Computed values

tetragonal Ba₂ZrSnO₆ (P4/mmm), under biaxial strain of +1.2% in the (110) plane by GGA-PBEsol → a 5.873 Å, c lattice constant 4.223 Å, D_calc 6.621 g/cm3, mean nearest-neighbor separation 2.248 Å, minimum first-shell coordination distance d_min of Ba 2.936 Å, distance from barium to the furthest atom in its first coordination sphere 2.975 Å
trigonal NiCuAl (P3m1) by PET-OMat-S (machine-learned potential) → ΔH_f -0.15 eV per atom
rhombohedral CrNb₃N₄ (R3̄m) by PW91 → magnetic moment per atom 0.28 Bohr magnetons per atom
hexagonal Cu₂FeSe₃ (P6̄m2) by MACE-MPA-0 (machine-learned potential) (remark: not the ground state) → lowest q = 0 optical phonon frequency ν_opt (minus sign if imaginary) -87.31 cm-1
trigonal Al₃PNSb (P3m1) by GGA-PBE → ΔH_f -0.27 eV per atom
tetragonal Pt₂AlCu₉ (P4/mmm) by MACE-MPA-0 (machine-learned potential) (remark: without LO-TO splitting) → highest-frequency Γ mode without LO–TO splitting 278 cm-1
monoclinic TaNb₃VN₅ (Cm) by r²SCAN → ΔH_f -1.35 eV per atom
B20 cobalt monogermanide (P2₁3) by GGA-PBEsol → total energy with respect to the C2/m structure -7.18 meV per atom
orthorhombic magnesium dichloride (Pnnm) by SevenNet-0 (machine-learned potential) → lowest q = 0 optical phonon frequency ν_opt (minus sign if imaginary) 41.19 cm-1
rhombohedral carbon (R3̄m), under biaxial strain of -2% in the (0001) plane by rev-vdW-DF2 → strain energy E_s 29.28 meV per atom, average in-plane stress (σ_xx + σ_yy)/2 (tensile > 0) -27.02 GPa
NaLaBi (I4/mmm) by GGA-PBE → mean density of states in a window of roughly ±0.2 eV centred on E_F 0.657 states/eV per atom
orthorhombic B₄NP₃ (Pmm2) by r²SCAN → electron effective mass m* 0.38 m0